Calculated properties

* AlZn2CuTe4 in I-42m, negative charge carriers (e⁻): HSE06 with spin–orbit coupling Seebeck coefficient S at T = 900 K and doping concentration 1e+18 cm⁻³ -573 μV K⁻¹, Seebeck coefficient S at T = 900 K and doping concentration 1e+19 cm⁻³ -387 μV K⁻¹, Seebeck coefficient S at T = 900 K and doping concentration 1e+20 cm⁻³ -243 μV K⁻¹, Seebeck coefficient S at T = 900 K and doping concentration 1e+21 cm⁻³ -131 μV K⁻¹
* PrAsS in Pnma, p-type conduction: HSE06 hybrid DFT Seebeck coefficient S at T = 900 K and doping concentration 1e+18 cm⁻³ -34 μV K⁻¹, Seebeck coefficient S at T = 900 K and doping concentration 1e+19 cm⁻³ 1 μV K⁻¹, Seebeck coefficient S at T = 900 K and doping concentration 1e+20 cm⁻³ 75 μV K⁻¹
* defect chalcopyrite cadmium aluminum selenide in I-4, p-type conduction: r2SCAN with spin–orbit coupling Seebeck coefficient S at T = 900 K and doping concentration 1e+18 cm⁻³ 804 μV K⁻¹, Seebeck coefficient S at T = 900 K and doping concentration 1e+19 cm⁻³ 606 μV K⁻¹, Seebeck coefficient S at T = 900 K and doping concentration 1e+20 cm⁻³ 408 μV K⁻¹, Seebeck coefficient S at T = 900 K and doping concentration 1e+21 cm⁻³ 214 μV K⁻¹
* Rh5Mg2GeB2 in P4/mbm, p-type conduction: r2SCAN with spin–orbit coupling (remark: The undoped crystal's own electrons and holes change the coefficient by 10 μV/K or more up to 10²⁰ per cm³ at 300 K, up to 10²⁰ at 600 K and up to 10²¹ at 900 K, and the second set's often at heavier doping and lower temperature too. Those values hang on the overlap, and on giving electrons and holes the same relaxation time. r2SCAN can close a real gap) Seebeck coefficient S at T = 900 K and doping concentration 1e+18 cm⁻³ 28 μV K⁻¹, Seebeck coefficient S at T = 900 K and doping concentration 1e+19 cm⁻³ 28 μV K⁻¹, Seebeck coefficient S at T = 900 K and doping concentration 1e+20 cm⁻³ 29 μV K⁻¹, Seebeck coefficient S at T = 900 K and doping concentration 1e+21 cm⁻³ 32 μV K⁻¹
* PdTiGe in Pnma, p-type conduction: r2SCAN with spin–orbit coupling (remark: The undoped crystal's own electrons and holes change the coefficient by 10 μV/K or more up to 10²⁰ per cm³ at 300 K, up to 10²¹ at 600 K and up to 10²¹ at 900 K, and the second set's often at heavier doping and lower temperature too. Those values hang on the overlap, and on giving electrons and holes the same relaxation time. HSE06 gives these bands no gap) Seebeck coefficient S at T = 900 K and doping concentration 1e+18 cm⁻³ 16 μV K⁻¹, Seebeck coefficient S at T = 900 K and doping concentration 1e+19 cm⁻³ 16 μV K⁻¹, Seebeck coefficient S at T = 900 K and doping concentration 1e+20 cm⁻³ 22 μV K⁻¹, Seebeck coefficient S at T = 900 K and doping concentration 1e+21 cm⁻³ 66 μV K⁻¹
* tungsten digermanide in Pnma, p-type conduction: HSE06 with spin–orbit coupling Seebeck coefficient S at T = 900 K and doping concentration 1e+18 cm⁻³ 6 μV K⁻¹, Seebeck coefficient S at T = 900 K and doping concentration 1e+19 cm⁻³ 7 μV K⁻¹, Seebeck coefficient S at T = 900 K and doping concentration 1e+20 cm⁻³ 13 μV K⁻¹, Seebeck coefficient S at T = 900 K and doping concentration 1e+21 cm⁻³ 44 μV K⁻¹
* antiperovskite AlDy3C, negative charge carriers (e⁻): HSE06 hybrid DFT Seebeck coefficient S at T = 900 K and doping concentration 1e+18 cm⁻³ -18 μV K⁻¹, Seebeck coefficient S at T = 900 K and doping concentration 1e+19 cm⁻³ -20 μV K⁻¹, Seebeck coefficient S at T = 900 K and doping concentration 1e+20 cm⁻³ -35 μV K⁻¹, Seebeck coefficient S at T = 900 K and doping concentration 1e+21 cm⁻³ -75 μV K⁻¹
* AlNaSi3O8 in P-1, negative charge carriers (e⁻): HSE06 with spin–orbit coupling Seebeck coefficient S at T = 900 K and doping concentration 1e+18 cm⁻³ -544 μV K⁻¹, Seebeck coefficient S at T = 900 K and doping concentration 1e+19 cm⁻³ -348 μV K⁻¹, Seebeck coefficient S at T = 900 K and doping concentration 1e+20 cm⁻³ -163 μV K⁻¹
* lithium orthotellurate in R-3, negative charge carriers (e⁻): HSE06 with spin–orbit coupling Seebeck coefficient S at T = 900 K and doping concentration 1e+18 cm⁻³ -569 μV K⁻¹, Seebeck coefficient S at T = 900 K and doping concentration 1e+19 cm⁻³ -372 μV K⁻¹, Seebeck coefficient S at T = 900 K and doping concentration 1e+20 cm⁻³ -185 μV K⁻¹
* ZnHg2S3 in P3m1, negative charge carriers (e⁻): r2SCAN with spin–orbit coupling (remark: The undoped crystal's own electrons and holes change the coefficient by 10 μV/K or more up to 10¹⁸ per cm³ at 600 K and up to 10¹⁸ at 900 K, and the second set's often at heavier doping and lower temperature too. Those values hang on the gap, and on giving electrons and holes the same relaxation time. r2SCAN usually makes a gap too narrow. HSE06 gives these bands a gap of 0.97 eV) Seebeck coefficient S at T = 900 K and doping concentration 1e+18 cm⁻³ -169 μV K⁻¹, Seebeck coefficient S at T = 900 K and doping concentration 1e+19 cm⁻³ -146 μV K⁻¹
* PZT 75/25 in Cm, negative charge carriers (e⁻): HSE06 with spin–orbit coupling Seebeck coefficient S at T = 900 K and doping concentration 1e+18 cm⁻³ -605 μV K⁻¹, Seebeck coefficient S at T = 900 K and doping concentration 1e+19 cm⁻³ -408 μV K⁻¹, Seebeck coefficient S at T = 900 K and doping concentration 1e+20 cm⁻³ -224 μV K⁻¹, Seebeck coefficient S at T = 900 K and doping concentration 1e+21 cm⁻³ -82 μV K⁻¹
* Rb2P3 in Fmmm, negative charge carriers (e⁻): r2SCAN with spin–orbit coupling (remark: The undoped crystal's own electrons and holes change the coefficient by 10 μV/K or more up to 10¹⁸ per cm³ at 900 K, and the second set's often at heavier doping and lower temperature too. Those values hang on the gap, and on giving electrons and holes the same relaxation time. r2SCAN usually makes a gap too narrow. HSE06 gives these bands a gap of 1.35 eV) Seebeck coefficient S at T = 900 K and doping concentration 1e+18 cm⁻³ -556 μV K⁻¹, Seebeck coefficient S at T = 900 K and doping concentration 1e+19 cm⁻³ -440 μV K⁻¹, Seebeck coefficient S at T = 900 K and doping concentration 1e+20 cm⁻³ -254 μV K⁻¹, Seebeck coefficient S at T = 900 K and doping concentration 1e+21 cm⁻³ -118 μV K⁻¹
* AlCuTeSe in Cc, negative charge carriers (e⁻): HSE06 with spin–orbit coupling Seebeck coefficient S at T = 900 K and doping concentration 1e+18 cm⁻³ -454 μV K⁻¹, Seebeck coefficient S at T = 900 K and doping concentration 1e+19 cm⁻³ -274 μV K⁻¹, Seebeck coefficient S at T = 900 K and doping concentration 1e+20 cm⁻³ -179 μV K⁻¹
* Nb2MgO4 in Pbcm, p-type conduction: r2SCAN with spin–orbit coupling Seebeck coefficient S at T = 900 K and doping concentration 1e+18 cm⁻³ 603 μV K⁻¹, Seebeck coefficient S at T = 900 K and doping concentration 1e+19 cm⁻³ 406 μV K⁻¹, Seebeck coefficient S at T = 900 K and doping concentration 1e+20 cm⁻³ 217 μV K⁻¹, Seebeck coefficient S at T = 900 K and doping concentration 1e+21 cm⁻³ 84 μV K⁻¹
* CdHgSeS in R3m, negative charge carriers (e⁻): HSE06 with spin–orbit coupling Seebeck coefficient S at T = 900 K and doping concentration 1e+18 cm⁻³ -292 μV K⁻¹, Seebeck coefficient S at T = 900 K and doping concentration 1e+19 cm⁻³ -150 μV K⁻¹
* rock salt rubidium bromide in Fm-3m, p-type conduction: HSE06 with spin–orbit coupling Seebeck coefficient S at T = 900 K and doping concentration 1e+18 cm⁻³ 828 μV K⁻¹, Seebeck coefficient S at T = 900 K and doping concentration 1e+19 cm⁻³ 629 μV K⁻¹, Seebeck coefficient S at T = 900 K and doping concentration 1e+20 cm⁻³ 431 μV K⁻¹, Seebeck coefficient S at T = 900 K and doping concentration 1e+21 cm⁻³ 238 μV K⁻¹
* SnAg2SrS4 in I222, p-type conduction: r2SCAN with spin–orbit coupling (remark: The undoped crystal's own electrons and holes change the coefficient by 10 μV/K or more up to 10¹⁸ per cm³ at 600 K and up to 10¹⁹ at 900 K, and the second set's often at heavier doping and lower temperature too. Those values hang on the gap, and on giving electrons and holes the same relaxation time. r2SCAN usually makes a gap too narrow. HSE06 gives these bands a gap of 1.11 eV) Seebeck coefficient S at T = 900 K and doping concentration 1e+18 cm⁻³ 164 μV K⁻¹, Seebeck coefficient S at T = 900 K and doping concentration 1e+19 cm⁻³ 340 μV K⁻¹, Seebeck coefficient S at T = 900 K and doping concentration 1e+20 cm⁻³ 170 μV K⁻¹
* Ag6GeO8S in I4_1/amd, negative charge carriers (e⁻): HSE06 with spin–orbit coupling Seebeck coefficient S at T = 900 K and doping concentration 1e+18 cm⁻³ -418 μV K⁻¹, Seebeck coefficient S at T = 900 K and doping concentration 1e+19 cm⁻³ -371 μV K⁻¹, Seebeck coefficient S at T = 900 K and doping concentration 1e+20 cm⁻³ -188 μV K⁻¹
* Ga4La3Cl in I4/mcm, p-type conduction: HSE06 with spin–orbit coupling Seebeck coefficient S at T = 900 K and doping concentration 1e+18 cm⁻³ 1 μV K⁻¹, Seebeck coefficient S at T = 900 K and doping concentration 1e+19 cm⁻³ 1 μV K⁻¹, Seebeck coefficient S at T = 900 K and doping concentration 1e+20 cm⁻³ 0 μV K⁻¹, Seebeck coefficient S at T = 900 K and doping concentration 1e+21 cm⁻³ -1 μV K⁻¹
* Ba2LaZn2TaO8 in P4/mmm, holes: HSE06 with spin–orbit coupling Seebeck coefficient S at T = 900 K and doping concentration 1e+18 cm⁻³ 647 μV K⁻¹, Seebeck coefficient S at T = 900 K and doping concentration 1e+19 cm⁻³ 454 μV K⁻¹, Seebeck coefficient S at T = 900 K and doping concentration 1e+20 cm⁻³ 258 μV K⁻¹, Seebeck coefficient S at T = 900 K and doping concentration 1e+21 cm⁻³ 79 μV K⁻¹
* SbS2 in C2/m, p-type conduction: r2SCAN with spin–orbit coupling (remark: The undoped crystal's own electrons and holes change the coefficient by 10 μV/K or more up to 10¹⁹ per cm³ at 900 K, and the second set's often at heavier doping and lower temperature too. Those values hang on the gap, and on giving electrons and holes the same relaxation time. r2SCAN usually makes a gap too narrow. HSE06 gives these bands a gap of 1.34 eV) Seebeck coefficient S at T = 900 K and doping concentration 1e+18 cm⁻³ 208 μV K⁻¹, Seebeck coefficient S at T = 900 K and doping concentration 1e+19 cm⁻³ 558 μV K⁻¹, Seebeck coefficient S at T = 900 K and doping concentration 1e+20 cm⁻³ 376 μV K⁻¹, Seebeck coefficient S at T = 900 K and doping concentration 1e+21 cm⁻³ 184 μV K⁻¹
* Sr4SbAsO in I4mm, p-type conduction: r2SCAN with spin–orbit coupling Seebeck coefficient S at T = 900 K and doping concentration 1e+18 cm⁻³ 630 μV K⁻¹, Seebeck coefficient S at T = 900 K and doping concentration 1e+19 cm⁻³ 433 μV K⁻¹, Seebeck coefficient S at T = 900 K and doping concentration 1e+20 cm⁻³ 243 μV K⁻¹, Seebeck coefficient S at T = 900 K and doping concentration 1e+21 cm⁻³ 96 μV K⁻¹
* ZrCu2Ba2S5 in C2/m, negative charge carriers (e⁻): HSE06 with spin–orbit coupling Seebeck coefficient S at T = 900 K and doping concentration 1e+18 cm⁻³ -533 μV K⁻¹, Seebeck coefficient S at T = 900 K and doping concentration 1e+19 cm⁻³ -435 μV K⁻¹, Seebeck coefficient S at T = 900 K and doping concentration 1e+20 cm⁻³ -244 μV K⁻¹, Seebeck coefficient S at T = 900 K and doping concentration 1e+21 cm⁻³ -72 μV K⁻¹
* TiSnO4 in Cm, electrons: HSE06 with spin–orbit coupling Seebeck coefficient S at T = 900 K and doping concentration 1e+18 cm⁻³ -682 μV K⁻¹, Seebeck coefficient S at T = 900 K and doping concentration 1e+19 cm⁻³ -484 μV K⁻¹, Seebeck coefficient S at T = 900 K and doping concentration 1e+20 cm⁻³ -290 μV K⁻¹, Seebeck coefficient S at T = 900 K and doping concentration 1e+21 cm⁻³ -120 μV K⁻¹